Computed values

Task: estimate the r²SCAN+rVV10 on rescaled PBEsol geometries result for the solute Ag on the (111) surface of Rh [Fm-3m] (unreconstructed, with the B step (close-packed, with a triangular microfacet), on the vicinal (332) surface with terraces 12.3 Å wide, one Ag per 8.0 Å of step, relative to Ag in place of a top-layer Rh atom in the terrace's middle) (remark: not checked against measurements; run without spin, though the metal is nearly magnetic).
Answer: site energy (in place of a step-edge Rh atom) -0.36 eV, site energy (in place of a top-layer Rh atom at the step's foot) 0.76 eV, site energy (attached to the step as an adatom, with the extra Rh atom at the bulk's energy) -0.29 eV and site energy (as an adatom on the terrace, with the extra Rh atom at the bulk's energy) 0.28 eV